Relaxed structures from a DFT study of the reaction OH* + MeOH → OMe* + H2O (surface group's replacement) on amorphous InGaZnO4 with 6.9 OH per nm²

They can include metastable forms, forms that only their symmetry keeps from distorting, and reference structures, such as a clean host or a free molecule. Many lattices were held, and may come from another functional. Learned potentials proposed many of the starting structures, and made any amorphous part.

A slab (1 C, 12 Ga, 18 H, 12 In, 56 O and 12 Zn atoms), relaxed in r2SCAN+rVV10 with the first 49 atoms held:
111
Lattice="10.829 0 0 0.3179 10.7511 0 0 0 27.5" pbc="T T F"
H 6.159 1.301 6.038
H 9.985 6.903 6
O 6.706 1.677 6.732
H 1.831 8.44 6.737
O 10.09 6.826 6.95
O 8.868 9.608 7.05
H 6.772 5.285 7.134
O 2.513 8.651 7.381
H 3.297 10.146 7.561
Zn 3.717 7.121 7.902
Zn 6.086 3.032 8.03
O 6.423 4.947 7.963
O 2.601 5.678 8.016
In 7.698 0.346 8.124
Zn 0.766 6.134 8.088
Ga 9.493 8.29 8.071
O 3.888 10.652 8.162
O 5.386 7.717 8.442
O 4.489 2.702 9.114
O 0.259 7.92 9.051
O 1.716 3.176 9.243
Zn 1.709 9.127 9.236
Ga 4.83 9.322 9.173
O 7.258 2.042 9.269
In 2.622 1.39 9.402
H 9.552 5.044 9.396
O 10.501 5.272 9.447
O 6.345 10.305 9.376
O 8.415 7.617 9.45
In 3.377 4.463 9.578
In 6.727 6.307 9.645
O 9.246 10.389 9.787
O 0.994 0.127 9.881
O 3.435 8.629 10.243
In 5.629 1.426 10.6
O 8.09 4.944 10.619
O 4.987 5.459 10.582
Ga 10.218 0.599 10.681
O 9.913 2.411 10.734
Zn 8.079 2.971 10.749
In 10.23 7.105 10.838
In 7.68 9.351 10.783
In 0.573 3.853 10.89
O 3.678 0.929 11.12
O 2.184 5.177 11.183
Zn 4.381 7.154 11.381
O 6.287 7.765 11.385
O 6.467 2.804 11.964
Zn 2.419 8.977 11.968
O 0.569 8.505 11.878
O 6.598 0.082 11.988
O 1.537 2.359 12.12
O 10.406 5.533 12.221
Zn 5.665 4.577 12.296
Ga 8.677 4.974 12.444
O 8.776 8.31 12.43
O 9.951 0.345 12.527
Ga 2.892 1.196 12.869
O 3.293 7.319 12.906
Ga 7.132 7.538 13.095
Ga 10.281 9.333 13.088
O 8.899 3.284 13.204
O 7.171 5.705 13.221
In 2.28 5.436 13.282
O 3.032 10.111 13.331
In 10.75 2.172 13.454
In 6.544 1.272 13.616
O 4.248 4.619 13.668
O 4.45 1.647 13.896
Zn 4.086 8.621 14.146
O 5.989 8.51 14.159
O 1.64 1.346 14.465
O 0.952 4.07 14.535
Ga 4.708 3.245 14.772
O 1.308 6.607 14.842
O 10.806 9.628 14.833
O 6.591 2.98 15.047
Ga 8.413 3.373 15.018
O 7.384 0.063 15.141
Zn 1.879 10.299 15.188
H 1.855 7.278 15.306
O 8.391 7.92 15.392
O 9.735 2.103 15.463
Ga 7.023 9.164 15.547
O 9.109 4.96 15.563
Zn 9.212 0.302 15.78
Ga 0.176 5.36 15.758
O 2.924 8.703 15.757
In 1.479 2.56 16.113
Zn 10.288 8.41 16.246
O 3.603 3.21 16.297
H 6.549 5.081 16.622
Ga 8.433 6.453 16.564
H 3.38 8.853 16.594
H 3.616 4.025 16.815
O 1.398 0.667 17.025
O 10.29 6.668 16.977
H 5.744 7.959 17.015
O 6.783 5.876 17.115
O 6.058 8.875 17.104
O 0.973 4.292 17.202
O 10.001 10.034 17.374
H 0.616 0.408 17.537
H 0.488 4.334 18.032
H 9.326 9.802 18.024
H 7.281 8.316 18.053
O 8.165 7.907 18.293
H 7.355 6.499 19.598
C 8.105 7.295 19.585
H 9.091 6.874 19.784
H 7.871 8.042 20.348

A slab (1 C, 12 Ga, 18 H, 12 In, 56 O and 12 Zn atoms), relaxed in r2SCAN+rVV10 with the first 49 atoms held:
111
Lattice="10.829 0 0 0.3179 10.7511 0 0 0 27.5" pbc="T T F"
H 6.159 1.301 6.038
H 9.985 6.903 6
O 6.706 1.677 6.732
H 1.831 8.44 6.737
O 10.09 6.826 6.95
O 8.868 9.608 7.05
H 6.772 5.285 7.134
O 2.513 8.651 7.381
H 3.297 10.146 7.561
Zn 3.717 7.121 7.902
Zn 6.086 3.032 8.03
O 6.423 4.947 7.963
O 2.601 5.678 8.016
In 7.698 0.346 8.124
Zn 0.766 6.134 8.088
Ga 9.493 8.29 8.071
O 3.888 10.652 8.162
O 5.386 7.717 8.442
O 4.489 2.702 9.114
O 0.259 7.92 9.051
O 1.716 3.176 9.243
Zn 1.709 9.127 9.236
Ga 4.83 9.322 9.173
O 7.258 2.042 9.269
In 2.622 1.39 9.402
H 9.552 5.044 9.396
O 10.501 5.272 9.447
O 6.345 10.305 9.376
O 8.415 7.617 9.45
In 3.377 4.463 9.578
In 6.727 6.307 9.645
O 9.246 10.389 9.787
O 0.994 0.127 9.881
O 3.435 8.629 10.243
In 5.629 1.426 10.6
O 8.09 4.944 10.619
O 4.987 5.459 10.582
Ga 10.218 0.599 10.681
O 9.913 2.411 10.734
Zn 8.079 2.971 10.749
In 10.23 7.105 10.838
In 7.68 9.351 10.783
In 0.573 3.853 10.89
O 3.678 0.929 11.12
O 2.184 5.177 11.183
Zn 4.381 7.154 11.381
O 6.287 7.765 11.385
O 6.467 2.804 11.964
Zn 2.419 8.977 11.968
O 0.574 8.503 11.875
O 6.591 0.075 11.984
O 1.535 2.36 12.122
O 10.402 5.536 12.223
Zn 5.662 4.569 12.291
Ga 8.673 4.973 12.446
O 8.783 8.313 12.414
O 9.952 0.346 12.528
Ga 2.888 1.196 12.869
O 3.293 7.315 12.907
Ga 7.142 7.554 13.098
Ga 10.285 9.334 13.079
O 8.901 3.288 13.203
O 7.171 5.714 13.236
In 2.288 5.432 13.291
O 3.029 10.11 13.332
In 10.752 2.178 13.459
In 6.521 1.244 13.618
O 4.269 4.631 13.688
O 4.435 1.655 13.893
Zn 4.084 8.619 14.146
O 5.985 8.524 14.154
O 1.639 1.346 14.47
O 0.96 4.072 14.541
Ga 4.725 3.245 14.787
O 10.815 9.626 14.827
O 1.304 6.606 14.852
O 6.592 2.922 15.015
Ga 8.394 3.338 15.018
O 7.372 0.048 15.152
Zn 1.886 10.302 15.195
H 1.855 7.274 15.315
O 8.411 7.915 15.307
H 6.346 5.742 15.445
O 9.732 2.084 15.451
O 9.118 4.896 15.59
Ga 7.036 9.142 15.55
Zn 9.215 0.286 15.738
Ga 0.17 5.355 15.77
O 2.925 8.704 15.76
In 1.502 2.57 16.113
Zn 10.258 8.371 16.178
O 3.617 3.196 16.306
O 6.522 5.948 16.375
Ga 8.332 6.393 16.447
H 3.373 8.831 16.605
H 3.704 3.975 16.869
O 10.22 6.66 16.942
H 5.757 7.871 16.89
O 1.4 0.675 17.034
O 6.119 8.751 17.118
O 0.963 4.288 17.217
O 9.943 9.995 17.343
H 0.607 0.426 17.531
H 0.444 4.3 18.027
H 7.14 7.901 18.023
H 9.285 9.948 18.041
O 7.814 7.196 18.289
H 9.687 7.693 19.026
C 8.653 7.629 19.366
H 8.307 8.6 19.732
H 8.579 6.906 20.181

A slab (1 C, 12 Ga, 18 H, 12 In, 56 O and 12 Zn atoms), relaxed in r2SCAN+rVV10 with the first 49 atoms held:
111
Lattice="10.829 0 0 0.3179 10.7511 0 0 0 27.5" pbc="T T F"
H 6.159 1.301 6.038
H 9.985 6.903 6
O 6.706 1.677 6.732
H 1.831 8.44 6.737
O 10.09 6.826 6.95
O 8.868 9.608 7.05
H 6.772 5.285 7.134
O 2.513 8.651 7.381
H 3.297 10.146 7.561
Zn 3.717 7.121 7.902
Zn 6.086 3.032 8.03
O 6.423 4.947 7.963
O 2.601 5.678 8.016
In 7.698 0.346 8.124
Zn 0.766 6.134 8.088
Ga 9.493 8.29 8.071
O 3.888 10.652 8.162
O 5.386 7.717 8.442
O 4.489 2.702 9.114
O 0.259 7.92 9.051
O 1.716 3.176 9.243
Zn 1.709 9.127 9.236
Ga 4.83 9.322 9.173
O 7.258 2.042 9.269
In 2.622 1.39 9.402
H 9.552 5.044 9.396
O 10.501 5.272 9.447
O 6.345 10.305 9.376
O 8.415 7.617 9.45
In 3.377 4.463 9.578
In 6.727 6.307 9.645
O 9.246 10.389 9.787
O 0.994 0.127 9.881
O 3.435 8.629 10.243
In 5.629 1.426 10.6
O 8.09 4.944 10.619
O 4.987 5.459 10.582
Ga 10.218 0.599 10.681
O 9.913 2.411 10.734
Zn 8.079 2.971 10.749
In 10.23 7.105 10.838
In 7.68 9.351 10.783
In 0.573 3.853 10.89
O 3.678 0.929 11.12
O 2.184 5.177 11.183
Zn 4.381 7.154 11.381
O 6.287 7.765 11.385
O 6.467 2.804 11.964
Zn 2.419 8.977 11.968
O 0.571 8.505 11.875
O 6.592 0.076 11.979
O 1.535 2.369 12.131
O 10.39 5.539 12.224
Zn 5.637 4.546 12.277
Ga 8.664 4.97 12.45
O 8.786 8.316 12.423
O 9.954 0.349 12.527
Ga 2.884 1.194 12.873
O 3.295 7.313 12.902
Ga 7.144 7.58 13.084
Ga 10.292 9.339 13.089
O 8.903 3.306 13.233
O 7.156 5.727 13.247
In 2.288 5.427 13.292
O 3.031 10.109 13.327
In 10.75 2.175 13.469
In 6.516 1.222 13.63
O 4.269 4.623 13.686
O 4.436 1.654 13.889
Zn 4.088 8.62 14.144
O 5.991 8.508 14.156
O 1.638 1.335 14.474
O 0.925 4.061 14.55
Ga 4.725 3.238 14.792
O 10.814 9.619 14.837
H 6.497 5.745 14.928
O 1.353 6.573 14.867
O 6.594 2.907 15.019
Ga 8.401 3.32 15.049
O 7.377 -0.001 15.123
Zn 1.897 10.288 15.218
H 1.89 7.261 15.318
O 8.377 7.872 15.398
O 9.732 2.062 15.46
Ga 7.003 9.115 15.608
O 9.082 4.873 15.698
Zn 9.19 0.27 15.764
Ga 0.186 5.351 15.794
O 2.951 8.696 15.756
O 6.412 5.809 15.91
In 1.482 2.549 16.124
H 5.864 6.591 16.098
Zn 10.264 8.383 16.21
O 3.604 3.183 16.297
Ga 8.399 6.386 16.571
H 3.478 8.794 16.562
H 3.673 3.952 16.876
O 1.383 0.655 17.032
O 10.303 6.671 16.951
O 5.914 8.77 17.022
O 0.981 4.272 17.227
O 9.928 9.99 17.367
H 0.607 0.4 17.552
H 6.392 8.193 17.65
H 0.495 4.305 18.057
H 9.264 9.901 18.058
O 7.556 6.752 18.156
H 9.304 7.289 19.185
C 8.297 6.888 19.354
H 8.402 5.922 19.867
H 7.757 7.564 20.028

A slab (1 C, 12 Ga, 18 H, 12 In, 56 O and 12 Zn atoms), relaxed in r2SCAN+rVV10 with the first 49 atoms held:
111
Lattice="10.829 0 0 0.3179 10.7511 0 0 0 27.5" pbc="T T F"
H 6.159 1.301 6.038
H 9.985 6.903 6
O 6.706 1.677 6.732
H 1.831 8.44 6.737
O 10.09 6.826 6.95
O 8.868 9.608 7.05
H 6.772 5.285 7.134
O 2.513 8.651 7.381
H 3.297 10.146 7.561
Zn 3.717 7.121 7.902
Zn 6.086 3.032 8.03
O 6.423 4.947 7.963
O 2.601 5.678 8.016
In 7.698 0.346 8.124
Zn 0.766 6.134 8.088
Ga 9.493 8.29 8.071
O 3.888 10.652 8.162
O 5.386 7.717 8.442
O 4.489 2.702 9.114
O 0.259 7.92 9.051
O 1.716 3.176 9.243
Zn 1.709 9.127 9.236
Ga 4.83 9.322 9.173
O 7.258 2.042 9.269
In 2.622 1.39 9.402
H 9.552 5.044 9.396
O 10.501 5.272 9.447
O 6.345 10.305 9.376
O 8.415 7.617 9.45
In 3.377 4.463 9.578
In 6.727 6.307 9.645
O 9.246 10.389 9.787
O 0.994 0.127 9.881
O 3.435 8.629 10.243
In 5.629 1.426 10.6
O 8.09 4.944 10.619
O 4.987 5.459 10.582
Ga 10.218 0.599 10.681
O 9.913 2.411 10.734
Zn 8.079 2.971 10.749
In 10.23 7.105 10.838
In 7.68 9.351 10.783
In 0.573 3.853 10.89
O 3.678 0.929 11.12
O 2.184 5.177 11.183
Zn 4.381 7.154 11.381
O 6.287 7.765 11.385
O 6.467 2.804 11.964
Zn 2.419 8.977 11.968
O 0.567 8.498 11.888
O 6.598 0.079 11.985
O 1.538 2.355 12.111
O 10.384 5.511 12.215
Zn 5.674 4.579 12.3
O 9.96 0.34 12.532
Ga 8.671 4.919 12.494
O 8.772 8.309 12.479
Ga 2.903 1.192 12.872
O 3.319 7.324 12.91
Ga 7.109 7.533 13.063
Ga 10.29 9.334 13.105
O 7.169 5.71 13.226
O 8.867 3.254 13.323
In 2.317 5.432 13.274
O 3.07 10.095 13.325
In 10.746 2.199 13.443
In 6.62 1.324 13.584
O 4.261 4.61 13.666
O 4.474 1.623 13.88
Zn 4.142 8.617 14.145
O 6.054 8.456 14.233
O 1.639 1.326 14.441
O 1.005 4.084 14.512
Ga 4.717 3.221 14.758
O 1.357 6.635 14.82
O 10.835 9.599 14.858
O 6.588 2.978 14.989
O 7.51 0.083 15.057
Ga 8.429 3.354 15.24
Zn 1.949 10.283 15.182
H 1.909 7.298 15.29
O 9.171 5.052 15.444
O 9.871 2.125 15.501
Ga 6.979 9.291 15.611
Zn 9.32 0.314 15.724
Ga 0.256 5.384 15.723
O 2.975 8.685 15.751
O 8.333 8.07 15.858
In 1.447 2.535 16.094
O 3.604 3.183 16.287
Zn 10.342 8.475 16.364
H 3.519 8.839 16.537
Ga 8.587 6.412 16.571
H 3.566 4.03 16.749
O 1.496 0.65 17.027
O 10.399 6.696 17
O 5.759 9.46 16.96
O 0.989 4.292 17.178
H 5.561 10.382 17.158
O 8.024 3.282 17.335
H 7.434 1.315 17.363
O 10.099 10.145 17.419
H 0.709 0.38 17.528
H 7.636 4.164 17.599
H 6.123 2.466 17.653
O 7.369 5.739 17.75
C 7.175 2.251 17.86
H 6.616 6.312 17.919
H 0.476 4.343 17.991
H 9.437 10.086 18.114
H 7.34 2.159 18.937

A slab (1 C, 12 Ga, 18 H, 12 In, 56 O and 12 Zn atoms), relaxed in r2SCAN+rVV10 with the first 49 atoms held:
111
Lattice="10.829 0 0 0.3179 10.7511 0 0 0 27.5" pbc="T T F"
H 6.159 1.301 6.038
H 9.985 6.903 6
O 6.706 1.677 6.732
H 1.831 8.44 6.737
O 10.09 6.826 6.95
O 8.868 9.608 7.05
H 6.772 5.285 7.134
O 2.513 8.651 7.381
H 3.297 10.146 7.561
Zn 3.717 7.121 7.902
Zn 6.086 3.032 8.03
O 6.423 4.947 7.963
O 2.601 5.678 8.016
In 7.698 0.346 8.124
Zn 0.766 6.134 8.088
Ga 9.493 8.29 8.071
O 3.888 10.652 8.162
O 5.386 7.717 8.442
O 4.489 2.702 9.114
O 0.259 7.92 9.051
O 1.716 3.176 9.243
Zn 1.709 9.127 9.236
Ga 4.83 9.322 9.173
O 7.258 2.042 9.269
In 2.622 1.39 9.402
H 9.552 5.044 9.396
O 10.501 5.272 9.447
O 6.345 10.305 9.376
O 8.415 7.617 9.45
In 3.377 4.463 9.578
In 6.727 6.307 9.645
O 9.246 10.389 9.787
O 0.994 0.127 9.881
O 3.435 8.629 10.243
In 5.629 1.426 10.6
O 8.09 4.944 10.619
O 4.987 5.459 10.582
Ga 10.218 0.599 10.681
O 9.913 2.411 10.734
Zn 8.079 2.971 10.749
In 10.23 7.105 10.838
In 7.68 9.351 10.783
In 0.573 3.853 10.89
O 3.678 0.929 11.12
O 2.184 5.177 11.183
Zn 4.381 7.154 11.381
O 6.287 7.765 11.385
O 6.467 2.804 11.964
Zn 2.419 8.977 11.968
O 0.565 8.498 11.893
O 6.595 0.078 11.985
O 1.539 2.357 12.116
O 10.388 5.514 12.215
Zn 5.675 4.578 12.301
O 9.964 0.339 12.534
Ga 8.674 4.922 12.49
O 8.77 8.311 12.482
Ga 2.906 1.195 12.872
O 3.318 7.328 12.91
Ga 7.106 7.533 13.063
Ga 10.289 9.334 13.113
O 7.174 5.711 13.226
O 8.879 3.252 13.307
In 2.316 5.439 13.272
O 3.062 10.101 13.324
In 10.75 2.189 13.447
In 6.608 1.321 13.587
O 4.26 4.618 13.666
O 4.472 1.636 13.883
Zn 4.133 8.628 14.147
O 6.043 8.452 14.231
O 1.643 1.328 14.448
O 1.012 4.092 14.518
Ga 4.73 3.235 14.762
O 1.332 6.66 14.804
O 10.822 9.607 14.87
O 6.597 3.001 14.967
O 7.49 0.078 15.056
Ga 8.433 3.351 15.211
Zn 1.935 10.292 15.195
H 1.891 7.313 15.28
O 9.182 5.048 15.424
O 9.869 2.129 15.506
Ga 6.963 9.286 15.61
Zn 9.284 0.324 15.735
Ga 0.257 5.401 15.719
O 8.323 8.065 15.849
O 2.967 8.7 15.757
In 1.487 2.56 16.086
O 3.622 3.194 16.289
Zn 10.309 8.478 16.369
Ga 8.557 6.393 16.544
H 3.53 8.861 16.53
H 3.59 4.036 16.758
O 1.476 0.685 17.042
O 10.366 6.691 17.009
O 5.732 9.429 16.952
O 1.056 4.34 17.158
H 5.626 10.339 17.247
O 7.919 3.213 17.299
O 10.066 10.154 17.429
H 0.682 0.418 17.532
H 7.395 4.037 17.48
O 7.262 5.706 17.633
H 6.571 6.34 17.85
H 9.623 2.355 18.03
H 0.657 4.461 18.025
H 9.384 10.088 18.105
C 8.887 3.095 18.345
H 9.377 4.056 18.535
H 8.396 2.76 19.264

A slab (1 C, 12 Ga, 18 H, 12 In, 56 O and 12 Zn atoms), relaxed in r2SCAN+rVV10 with the first 49 atoms held:
111
Lattice="10.829 0 0 0.3179 10.7511 0 0 0 27.5" pbc="T T F"
H 6.159 1.301 6.038
H 9.985 6.903 6
O 6.706 1.677 6.732
H 1.831 8.44 6.737
O 10.09 6.826 6.95
O 8.868 9.608 7.05
H 6.772 5.285 7.134
O 2.513 8.651 7.381
H 3.297 10.146 7.561
Zn 3.717 7.121 7.902
Zn 6.086 3.032 8.03
O 6.423 4.947 7.963
O 2.601 5.678 8.016
In 7.698 0.346 8.124
Zn 0.766 6.134 8.088
Ga 9.493 8.29 8.071
O 3.888 10.652 8.162
O 5.386 7.717 8.442
O 4.489 2.702 9.114
O 0.259 7.92 9.051
O 1.716 3.176 9.243
Zn 1.709 9.127 9.236
Ga 4.83 9.322 9.173
O 7.258 2.042 9.269
In 2.622 1.39 9.402
H 9.552 5.044 9.396
O 10.501 5.272 9.447
O 6.345 10.305 9.376
O 8.415 7.617 9.45
In 3.377 4.463 9.578
In 6.727 6.307 9.645
O 9.246 10.389 9.787
O 0.994 0.127 9.881
O 3.435 8.629 10.243
In 5.629 1.426 10.6
O 8.09 4.944 10.619
O 4.987 5.459 10.582
Ga 10.218 0.599 10.681
O 9.913 2.411 10.734
Zn 8.079 2.971 10.749
In 10.23 7.105 10.838
In 7.68 9.351 10.783
In 0.573 3.853 10.89
O 3.678 0.929 11.12
O 2.184 5.177 11.183
Zn 4.381 7.154 11.381
O 6.287 7.765 11.385
O 6.467 2.804 11.964
Zn 2.419 8.977 11.968
O 0.561 8.514 11.877
O 6.576 0.068 11.984
O 1.54 2.362 12.127
O 10.401 5.531 12.216
Zn 5.663 4.575 12.3
Ga 8.673 4.975 12.444
O 9.947 0.351 12.526
O 8.759 8.316 12.452
Ga 2.896 1.192 12.872
O 3.305 7.317 12.903
Ga 7.105 7.542 13.1
Ga 10.272 9.339 13.09
O 8.905 3.294 13.22
O 7.17 5.708 13.228
In 2.295 5.43 13.276
O 3.054 10.108 13.323
In 10.755 2.174 13.458
In 6.545 1.265 13.605
O 4.258 4.613 13.682
O 4.452 1.647 13.893
Zn 4.081 8.615 14.169
O 5.992 8.459 14.255
O 1.638 1.333 14.471
O 0.973 4.057 14.544
Ga 4.723 3.237 14.786
O 1.266 6.614 14.764
O 10.794 9.642 14.834
O 6.599 2.939 15.042
Ga 8.405 3.358 15.032
O 7.434 0.041 15.076
H 1.809 7.337 15.176
Zn 1.885 10.3 15.212
O 9.751 2.114 15.474
O 8.409 7.884 15.46
O 9.127 4.93 15.603
Ga 7.086 9.16 15.583
O 2.798 8.64 15.67
Zn 9.235 0.312 15.765
Ga 0.226 5.36 15.752
In 1.481 2.553 16.122
H 4.332 6.326 16.12
Zn 10.336 8.414 16.24
O 3.62 3.137 16.307
Ga 8.535 6.396 16.574
H 3.167 8.456 16.566
H 3.722 3.863 16.934
O 1.393 0.668 17.036
O 10.367 6.687 16.978
O 0.992 4.295 17.206
C 4.078 6.313 17.192
H 3.06 5.928 17.304
O 6.315 9.092 17.251
O 9.952 10.023 17.371
H 0.631 0.412 17.576
H 4.955 8.049 17.585
H 6.041 9.957 17.575
H 4.793 5.658 17.704
O 7.234 6.117 17.772
O 4.086 7.619 17.759
H 0.512 4.362 18.038
H 6.899 6.97 18.077
H 9.279 9.92 18.05

A slab (1 C, 12 Ga, 18 H, 12 In, 56 O and 12 Zn atoms), relaxed in r2SCAN+rVV10 with the first 49 atoms held:
111
Lattice="10.829 0 0 0.3179 10.7511 0 0 0 27.5" pbc="T T F"
H 6.159 1.301 6.038
H 9.985 6.903 6
O 6.706 1.677 6.732
H 1.832 8.44 6.737
O 10.09 6.826 6.95
O 8.868 9.608 7.05
H 6.772 5.285 7.134
O 2.513 8.651 7.381
H 3.297 10.146 7.561
Zn 3.717 7.121 7.902
Zn 6.086 3.032 8.03
O 6.423 4.947 7.963
O 2.601 5.678 8.016
In 7.698 0.346 8.124
Zn 0.766 6.134 8.088
Ga 9.493 8.29 8.071
O 3.888 10.652 8.162
O 5.386 7.717 8.442
O 4.489 2.702 9.114
O 0.259 7.92 9.051
O 1.716 3.176 9.243
Zn 1.709 9.127 9.236
Ga 4.83 9.322 9.173
O 7.258 2.042 9.269
In 2.622 1.39 9.402
H 9.552 5.044 9.396
O 10.501 5.272 9.447
O 8.415 7.617 9.45
O 6.345 10.305 9.376
In 3.377 4.463 9.578
In 6.727 6.307 9.645
O 9.246 10.39 9.787
O 0.994 0.127 9.881
O 3.435 8.628 10.243
In 5.629 1.426 10.6
O 8.09 4.944 10.619
O 4.987 5.459 10.582
Ga 10.218 0.599 10.681
O 9.913 2.411 10.734
Zn 8.079 2.971 10.749
In 10.23 7.105 10.838
In 7.68 9.351 10.783
In 0.573 3.853 10.89
O 3.678 0.929 11.12
O 2.184 5.177 11.183
Zn 4.381 7.154 11.381
O 6.286 7.765 11.385
O 6.467 2.804 11.964
Zn 2.419 8.978 11.968
O 0.567 8.509 11.877
O 6.583 0.071 11.98
O 1.539 2.361 12.128
O 10.405 5.54 12.224
Zn 5.665 4.573 12.294
Ga 8.676 4.979 12.44
O 8.771 8.319 12.438
O 9.96 0.353 12.531
Ga 2.896 1.193 12.87
O 3.291 7.314 12.905
Ga 7.121 7.546 13.098
Ga 10.281 9.341 13.083
O 8.912 3.297 13.203
O 7.177 5.711 13.232
In 2.289 5.431 13.289
O 3.032 10.104 13.339
In 10.765 2.183 13.477
In 6.536 1.264 13.602
O 4.24 4.588 13.637
O 4.45 1.638 13.89
O 5.984 8.49 14.201
Zn 4.078 8.594 14.165
O 1.654 1.355 14.48
O 0.964 4.069 14.553
Ga 4.712 3.24 14.774
O 1.282 6.61 14.841
O 10.814 9.631 14.834
O 6.59 2.942 15.028
Ga 8.391 3.338 15.007
O 7.419 0.051 15.089
Zn 1.894 10.312 15.197
H 1.844 7.277 15.298
O 8.384 7.904 15.381
O 9.728 2.103 15.457
O 9.094 4.914 15.598
Ga 7.041 9.176 15.557
Zn 9.232 0.303 15.747
O 2.882 8.682 15.746
Ga 0.193 5.345 15.779
In 1.599 2.587 16.127
Zn 10.294 8.405 16.218
O 3.661 3.215 16.313
Ga 8.455 6.402 16.482
H 3.331 8.727 16.598
H 3.807 4.095 16.758
O 1.442 0.686 17.038
O 10.269 6.682 16.979
O 4.39 5.621 17.09
O 0.944 4.277 17.222
H 5.368 5.731 17.194
O 6.181 9.019 17.169
O 9.953 10.015 17.359
O 6.984 6.289 17.534
H 0.656 0.457 17.554
H 6.062 9.859 17.622
H 6.688 7.209 17.677
H 2.695 6.46 17.862
H 0.444 4.291 18.043
C 3.754 6.378 18.115
H 9.291 9.931 18.052
H 4.193 7.381 18.179
H 3.848 5.892 19.094

A slab (1 C, 12 Ga, 18 H, 12 In, 56 O and 12 Zn atoms), relaxed in r2SCAN+rVV10 with the first 49 atoms held:
111
Lattice="10.829 0 0 0.3179 10.7511 0 0 0 27.5" pbc="T T F"
H 6.159 1.301 6.038
H 9.985 6.903 6
O 6.706 1.677 6.732
H 1.831 8.44 6.737
O 10.09 6.826 6.95
O 8.868 9.608 7.05
H 6.772 5.285 7.134
O 2.513 8.651 7.381
H 3.297 10.146 7.561
Zn 3.717 7.121 7.902
Zn 6.086 3.032 8.03
O 6.423 4.947 7.963
O 2.601 5.678 8.016
In 7.698 0.346 8.124
Zn 0.766 6.134 8.088
Ga 9.493 8.29 8.071
O 3.888 10.652 8.162
O 5.386 7.717 8.442
O 4.489 2.702 9.114
O 0.259 7.92 9.051
O 1.716 3.176 9.243
Zn 1.709 9.127 9.236
Ga 4.83 9.322 9.173
O 7.258 2.042 9.269
In 2.622 1.39 9.402
H 9.552 5.044 9.396
O 10.501 5.272 9.447
O 6.345 10.305 9.376
O 8.415 7.617 9.45
In 3.377 4.463 9.578
In 6.727 6.307 9.645
O 9.246 10.389 9.787
O 0.994 0.127 9.881
O 3.435 8.629 10.243
In 5.629 1.426 10.6
O 8.09 4.944 10.619
O 4.987 5.459 10.582
Ga 10.218 0.599 10.681
O 9.913 2.411 10.734
Zn 8.079 2.971 10.749
In 10.23 7.105 10.838
In 7.68 9.351 10.783
In 0.573 3.853 10.89
O 3.678 0.929 11.12
O 2.184 5.177 11.183
Zn 4.381 7.154 11.381
O 6.287 7.765 11.385
O 6.467 2.804 11.964
Zn 2.419 8.977 11.968
O 0.568 8.496 11.89
O 6.6 0.08 11.986
O 1.537 2.354 12.112
O 10.386 5.511 12.215
Zn 5.674 4.578 12.3
O 9.957 0.34 12.532
Ga 8.671 4.922 12.495
O 8.772 8.31 12.475
Ga 2.904 1.194 12.872
O 3.316 7.324 12.909
Ga 7.11 7.535 13.065
Ga 10.289 9.334 13.103
O 7.168 5.712 13.225
O 8.867 3.248 13.311
In 2.315 5.433 13.274
O 3.063 10.099 13.325
In 10.747 2.193 13.444
In 6.616 1.327 13.585
O 4.26 4.612 13.666
O 4.473 1.626 13.882
Zn 4.134 8.621 14.144
O 6.045 8.467 14.221
O 1.64 1.329 14.446
O 1.006 4.084 14.513
Ga 4.715 3.225 14.761
O 1.352 6.638 14.823
O 10.834 9.609 14.854
O 6.588 2.983 14.993
O 7.489 0.097 15.074
Ga 8.432 3.358 15.222
Zn 1.945 10.286 15.184
H 1.909 7.297 15.294
O 9.173 5.06 15.398
O 9.864 2.122 15.502
Ga 6.979 9.288 15.599
Zn 9.303 0.312 15.727
Ga 0.25 5.383 15.72
O 8.347 8.066 15.772
O 2.971 8.687 15.753
In 1.446 2.539 16.096
O 3.6 3.18 16.288
Zn 10.34 8.467 16.341
Ga 8.568 6.415 16.517
H 3.517 8.834 16.538
H 3.582 4.015 16.77
O 1.484 0.653 17.031
O 10.372 6.692 16.992
O 5.784 9.381 16.979
O 0.97 4.291 17.181
O 8.06 3.353 17.325
H 5.626 10.285 17.267
H 6.464 2.008 17.361
O 10.079 10.124 17.417
H 0.7 0.383 17.534
H 7.565 4.194 17.536
O 7.285 5.781 17.647
H 6.543 6.381 17.769
H 8.05 1.393 17.903
C 7.372 2.248 17.923
H 0.437 4.333 17.982
H 9.418 10.027 18.108
H 7.128 2.487 18.961
